{"compound": "single oxygen vacancy with an added NH unit near the amorphous Al2O3/amorphous In3GaZn2O8 heterointerface", "system": "at a depth of 0.4 Å in amorphous In3GaZn2O8 from interface 1", "method": "HISS", "remark": "one site in one model; a metastable level in HSE06; the passivant doesn't stay bonded at the defect; includes a wider rearrangement of the stack; an unsure charge correction; its depth differs with its charge; the same calculation in HSE06 missed its lab check", "ε(+6/+5) − E_VBM, a-In3GaZn2O8 [eV]": 2.17, "ε(+5/+4) − E_VBM, a-In3GaZn2O8 [eV]": 1.60}
{"compound": "gallium substituting for hafnium near the interface of amorphous HfO2 on amorphous In3GaZn2O8", "system": "5.8 Å from interface 1 in a-HfO2, coordinated by 6 O", "method": "HSE", "remark": "one site in one model; a metastable level; this method missed its lab check", "ε(0/-1) − E_VBM, a-In3GaZn2O8 [eV]": 0.36, "trap level (0/-1) below EC of a-In3GaZn2O8 [eV]": 1.90, "ε(0/-1) − E_VBM, a-HfO2 [eV]": 0.83, "trap level (0/-1) below EC of a-HfO2 [eV]": 4.72}